Simulation summary

When SnGeSeS (#6) (3/3 SL) is calculated with CHGNet 0.3.0 (machine-learned potential) (remark: doubtful: it relaxed to a cell whose proportions differ from the given one's by over 8%), the volume is 25.1 Å3/atom.